Computed values

compound  space group  system  functional  result
monoclinic Ni₁₁CoFe₄  C2/m, No. 12  neutral vacancy on the Ni sublattice (site 2 of 5), supercell of 48 atoms  GGA-PBEsol  DOS near EF (about ±0.4 eV) 0.831 states/eV per atom; spin polarization near the Fermi level -55.38 %; M_tot per cell 58.76 μB; largest on-site spin moment 2.904 μB
monoclinic BiGaCdTe  Cm, No. 8  -  r2SCAN meta-GGA  DOS near EF (about ±0.4 eV) 0.057 states/eV per atom; GH 19.08 GPa; polycrystalline Young's modulus (Hill) 49.54 GPa; νH 0.298; longitudinal sound speed in the polycrystalline material 3.217 km/s; polycrystalline shear wave velocity 1.725 km/s
trigonal SnHfSe₂Te₂  P3̄m1, No. 164  -  HSE06+D3(BJ)  DOS near EF (about ±0.4 eV) 0.103 states/eV per atom
Ta3Mo2  R-3m  neutral Ta vacancy (next to 6 Mo and 8 Ta), 35-atom cell  r2SCAN-L  DOS near EF (about ±0.4 eV) 0.869 states/eV per atom
NbW6Mo5  Immm  neutral Mo vacancy (site 1 of 3), 24-atom cell  HSE06 hybrid DFT  DOS near EF (about ±0.4 eV) 0.408 states/eV per atom
tetragonal CoMn₃  I4/mmm, No. 139  -  BEEF-vdW  DOS near EF (about ±0.4 eV) 1.471 states/eV per atom; spin polarization near the Fermi level 4.53 %; largest on-site spin moment 0.309 μB
trigonal SnVS₂Se₂  P3̄m1, No. 164  Cr dopant on a vanadium site, site fraction 1/4  MS0  DOS near EF (about ±0.4 eV) 0.243 states/eV per atom; spin polarization near the Fermi level 66.69 %; M_tot per cell 5.277 μB; largest on-site spin moment 2.903 μB
Pd2Au5Ag  Pbam  -  BLYP  DOS near EF (about ±0.4 eV) 0.320 states/eV per atom
orthorhombic Pd₃BaGe  Imma, No. 74  Ag dopant on a Pd site (site 2 of 2), site fraction 1/18  r2SCAN meta-GGA  DOS near EF (about ±0.4 eV) 0.403 states/eV per atom
trigonal TiHfGe  P31m, No. 157  -  r2SCAN+SOC  DOS near EF (about ±0.4 eV) 0.575 states/eV per atom
tetragonal Al₄ZnIr₅  P4/mmm, No. 123  Si dopant on an Al site (8-fold site), site fraction 1/16  r2SCAN meta-GGA  DOS near EF (about ±0.4 eV) 0.192 states/eV per atom
trigonal Al₃CuNiPdY₃  P3, No. 143  neutral Pd on the Al site, supercell of 27 atoms  GGA-PBEsol  DOS near EF (about ±0.4 eV) 0.686 states/eV per atom
TiIrSi  Pnma  Li substituting for Ti, 1 in 8  HSEsol  DOS near EF (about ±0.4 eV) 0.425 states/eV per atom
rhombohedral AlMo₂C  R3m, No. 160  -  DFT-LDA  DOS near EF (about ±0.4 eV) 0.590 states/eV per atom
WPt12Cu3  P4/mmm  Ni substituting for Pt (site 5 of 5), 8.33% Ni  r2SCAN meta-GGA  DOS near EF (about ±0.4 eV) 0.786 states/eV per atom; spin polarization near the Fermi level -7.92 %; M_tot per cell 1.534 μB; largest on-site spin moment 0.891 μB
monoclinic Al₄Fe₃  C2/m, No. 12  -  r2SCAN meta-GGA  DOS near EF (about ±0.4 eV) 0.394 states/eV per atom; spin polarization near the Fermi level -29.16 %; largest on-site spin moment 2.308 μB
Ba5La3S8  R-3m  Se substituting for S (next to 4 Ba and 2 La), 1 in 16  SG4  DOS near EF (about ±0.4 eV) 0.357 states/eV per atom
hexagonal Sc₂SbSe  P6̄m2, No. 187  Bi dopant on a Sb site, site fraction 1/12  TASK  DOS near EF (about ±0.4 eV) 0.418 states/eV per atom
Mg2Rh2Zn  P4/mbm  -  OFR2  DOS near EF (about ±0.4 eV) 0.551 states/eV per atom
rhombohedral SnMo₆Se₈  R3̄, No. 148  -  GFN1-xTB (tight binding)  DOS near EF (about ±0.4 eV) 0.770 states/eV per atom
Mg2BiO4  I41/amd  neutral Mg vacancy, 28-atom cell  GGA-PBEsol  DOS near EF (about ±0.4 eV) 0.190 states/eV per atom
trigonal Ga₂CuNi₃Zr₂  P3m1, No. 156  Sn dopant on a Ga site (next to 3 Cu and 3 Ni), site fraction 1/8  r2SCAN meta-GGA  DOS near EF (about ±0.4 eV) 0.517 states/eV per atom
hexagonal Zr₅Ge₃  P6₃/mcm, No. 193  Cr dopant on a Ge site, 8.33% Cr-doped  GGA-PBEsol  DOS near EF (about ±0.4 eV) 0.660 states/eV per atom
rhombohedral Cu₄Sc₂YMg  R3̄m, No. 166  neutral B interstitial, supercell of 32 atoms  HSE06 hybrid DFT  DOS near EF (about ±0.4 eV) 0.487 states/eV per atom
rhombohedral Al₉Y₂Sr  R3̄m, No. 166  Zr dopant on a Sr site, site fraction 1/4  HSE06 hybrid DFT  DOS near EF (about ±0.4 eV) 0.376 states/eV per atom
tetragonal AlPt₃  P4/mbm, No. 127  Be dopant on a Pt site (site 3 of 3), site fraction 1/24  MS-B86bl  DOS near EF (about ±0.4 eV) 0.483 states/eV per atom
Cr6RuPd  Pm-3  -  GGA-PBEsol  DOS near EF (about ±0.4 eV) 1.325 states/eV per atom
orthorhombic magnesium silicide (Mg₂Si)  Pnma, No. 62  Ag dopant on a Mg site (12-fold site), site fraction 1/16  r2SCAN+SOC  DOS near EF (about ±0.4 eV) 0.216 states/eV per atom
rhombohedral RuBi₂CaO₆  R3, No. 146  -  r2SCAN+rVV10  DOS near EF (about ±0.4 eV) 0.291 states/eV per atom; spin polarization near the Fermi level -98.77 %; largest on-site spin moment 1.229 μB
Ti10Sn7  P-31m  Zr substituting for Ti (14-fold site), 1 in 20  GGA-PBEsol  DOS near EF (about ±0.4 eV) 0.880 states/eV per atom
rhombohedral barium hexafluororhodate(IV) (BaRhF₆)  R3̄m, No. 166  O dopant on a F site, 8.33% O-doped  optPBE-vdW  DOS near EF (about ±0.4 eV) 0.442 states/eV per atom; spin polarization near the Fermi level -34.93 %; M_tot per cell 3 μB; largest on-site spin moment 0.929 μB
rhombohedral PdMg₃Ca₂  R3̄m, No. 166  -  WC  DOS near EF (about ±0.4 eV) 0.632 states/eV per atom; GH 22.47 GPa; polycrystalline Young's modulus (Hill) 57.49 GPa; second-order elastic constant C11 71.27 GPa; second-order elastic constant C12 30.02 GPa; second-order elastic constant C13 26.72 GPa